According to r2SCAN, Ga1 Sr1 Zn1 (space group No. 44) has a formation energy of -0.43 eV per atom.
At the PBEsol level, a film, in (100) orientation, of F6 K2 Na1 Sc1 (about 12 Å thick, with Cl for the outermost F) shows an electron affinity of 3.14 eV.
At the r²SCAN+SOC level, Ag2 Pt3 (space group No. 139) shows a density of states within about 0.2 eV of the Fermi level of 0.940 states/eV per atom.
According to r2SCAN, Pd1 Pt2 Ti2 (space group No. 127) has a density of states within about 0.4 eV of the Fermi level of 0.632 states/eV per atom.